Calculated properties

Within HSE06 on r2SCAN geometries, an O atom (bonded to 1 In and 3 Zn; 3.08 Å from the defect) at interstitial H (charge +1; as a hydroxyl; nearest metals Zn at 2.4 Å, Zn at 2.4 Å, In at 2.6 Å, Zn at 2.8 Å and Zn at 2.9 Å) in amorphous In-Ga-Zn oxide (In:Ga:Zn = 3:1:1) (remark: such values missed their lab check; a learned potential made the glass) is found to have a ¹⁷O C_Q of 2.02 MHz. An O atom (neighbours Ga at 1.89 Å (which has 3 O), Zn at 1.99 Å (4 O), Zn at 2.01 Å (4 O), Ga at 2.34 Å (5 O); 1.63 Å from the defect) at an O vacancy holding one H (charge -1; as H on metal; the missing O was bonded to 2 Ga and 2 Zn; nearest metals Zn at 2.0 Å, Ga at 2.0 Å, Zn at 2.0 Å, Ga at 2.4 Å and Zn at 3.3 Å) in amorphous InGaZnO4 was studied in LAK on r2SCAN geometries (remark: such values missed their lab check; a learned potential made the glass; metals trap two of the electrons, and in HSE06 such forms are almost never as stable as charge +1), where its ¹⁷O C_Q equals 3.23 MHz and its EFG asymmetry parameter η equals 0.50. An O atom (bonded to 4 Zn; 2.21 Å from the defect) at an O vacancy holding two H (charge +2; as one H on metal and a hydroxyl; the missing O was bonded to 1 In and 3 Zn; nearest metals Zn at 1.9 Å, Zn at 2.2 Å, In at 2.3 Å, Zn at 2.8 Å and Zn at 3.1 Å) in In-Zn-O in the amorphous phase (In:Zn at. ratio 1:5) was studied in DFT (r2SCAN) (remark: such values missed their lab check; a learned potential made the glass), where its ¹⁷O C_Q equals 3.11 MHz and its EFG asymmetry parameter η equals 0.75. Within HSE06 on r2SCAN geometries, an O atom (bonded to 1 In, 1 Ga and 1 Zn; 2.92 Å from the defect) at an O vacancy holding one H (charge +1; as H on metal; the missing O was bonded to 2 In, 1 Ga and 1 Zn; nearest metals Ga at 1.7 Å, In at 2.1 Å, In at 2.6 Å, Zn at 2.6 Å and Ga at 3.7 Å) in amorphous 1:3:2 indium-gallium-zinc oxide (remark: such values missed their lab check; a learned potential made the glass) is found to have a ¹⁷O C_Q of 5.12 MHz. Within HSE06 on r2SCAN geometries, an O atom (bonded to 4 In; 2.99 Å from the defect) at interstitial H (charge -1; as a hydroxyl; nearest metals Zn at 2.5 Å, In at 2.6 Å, In at 2.8 Å, In at 2.9 Å and In at 2.9 Å) in amorphous In-Zn oxide (In:Zn = 5:1) (remark: such values missed their lab check; a learned potential made the glass; it may ionize in a larger cell; metals trap two of the electrons, and in HSE06 such forms are almost never as stable as charge +1; includes a lasting rearrangement of the glass) is found to have a ¹⁷O C_Q of 3.12 MHz. Within DFT (r2SCAN), an O atom (bonded to 2 Ga and 1 Zn; 2.52 Å from the defect) at interstitial H (charge +1; as a hydroxyl; nearest metals Ga at 2.4 Å, Zn at 2.5 Å, Zn at 2.6 Å, Ga at 2.8 Å and Zn at 3.1 Å) in Ga-Zn-O in the amorphous phase (Ga:Zn at. ratio 1:2) (remark: such values missed their lab check; a learned potential made the glass) is found to have a ¹⁷O C_Q of -4.47 MHz and an EFG asymmetry parameter η of 0.85. An O atom (of a hydroxyl; neighbours Ga at 2.03 Å (which has 6 O), In at 2.29 Å (6 O), In at 2.32 Å (4 O); H at 0.966 Å; 0.97 Å from the defect) at interstitial H (charge -1; as a hydroxyl; nearest metals In at 2.6 Å, Ga at 2.6 Å, In at 2.8 Å, In at 2.8 Å and In at 3.1 Å) in In-Ga-O in the amorphous phase (In:Ga at. ratio 3:1) was studied in HSE06 on r2SCAN geometries (remark: such values missed their lab check; a learned potential made the glass; it may ionize in a larger cell; metals trap two of the electrons, and in HSE06 such forms are almost never as stable as charge +1; includes a lasting rearrangement of the glass), where its ¹⁷O C_Q equals -6.87 MHz and its EFG asymmetry parameter η equals 0.21. Within HSE06 on r2SCAN geometries, an O atom (bonded to 1 In and 2 Ga; 2.94 Å from the defect) at interstitial H (charge -1; as H on metal; nearest metals Zn at 1.7 Å, In at 2.0 Å, Zn at 2.4 Å, Ga at 3.2 Å and In at 3.2 Å) in amorphous 4:2:3 indium-gallium-zinc oxide (remark: such values missed their lab check; a learned potential made the glass; usually not the lowest form at this charge) is found to have a ¹⁷O C_Q of 6.18 MHz. An O atom (bonded to 3 Ga; 2.61 Å from the defect) at interstitial H (charge -1; as H on metal; nearest metals Ga at 1.5 Å, Ga at 2.5 Å, In at 2.5 Å, Ga at 3.0 Å and Ga at 3.2 Å) in In-Ga-O in the amorphous phase (In:Ga at. ratio 1:5) was studied in DFT (r2SCAN) (remark: such values missed their lab check; a learned potential made the glass; usually not the lowest form at this charge; includes a lasting rearrangement of the glass), where its ¹⁷O C_Q equals 6.67 MHz and its EFG asymmetry parameter η equals 0.19. Within LAK on r2SCAN geometries, an O atom (bonded to 1 In and 3 Zn at 1.91 to 2.19 Å) in amorphous In-Ga-Zn oxide (In:Ga:Zn = 2:1:1) (defect-free, quenched sample 7) (remark: such values missed their lab check; a learned potential made the glass) is found to have a ¹⁷O C_Q of 3.15 MHz. An O atom (bonded to 1 In and 2 Ga at 1.85 to 2.12 Å) in amorphous In-Ga-Zn oxide (In:Ga:Zn = 2:2:1) (defect-free, quenched sample 8) was studied in LAK on r2SCAN geometries (remark: such values missed their lab check; a learned potential made the glass), where its ¹⁷O C_Q equals 5.91 MHz. Within LAK on r2SCAN geometries, an O atom (bonded to 1 In and 3 Zn at 1.94 to 2.28 Å) in amorphous 1:1:2 indium-gallium-zinc oxide (no defects, quench #6) (remark: such values missed their lab check; a learned potential made the glass) is found to have a ¹⁷O C_Q of -2.60 MHz.